Simulation summary

baddeleyite-type HfO2, Nb atom occupying a Hf lattice site (Nb_Hf), charge 0, spin 1/2, about C1 symmetry, nucleus: Hf with 7 O at 2.04 to 2.24 Å, 3.41 Å from the atom with the most spin
functional: r2SCAN on HSE06 geometries
remark: hardly checked against measurements for such a metal; the isotropic part lacks core polarization
isotropic ¹⁷⁷Hf hyperfine coupling a: 21.1 MHz
axial ¹⁷⁷Hf hyperfine coupling b (A∥ = a + 2b): 0.37 MHz

α-cristobalite SiO2(101) with 4.9 single silanols per nm², gain peak (mostly the O-H stretch of OH bonded to Ir and Si) in the infrared difference spectrum (after less before, reacting groups only, field normal to the surface, 20 cm-1 line width) of the step O-H* + Ir(EtCp)(cod) → O-Ir(cod)* + EtCpH (cod = 1,5-cyclooctadiene), 1.6 nm² cell
functional: r2SCAN+rVV10
remark: not checked against measurements; the product may have lower forms
infrared intensity gained (per cell, as that of one line of the same height): 17 km/mol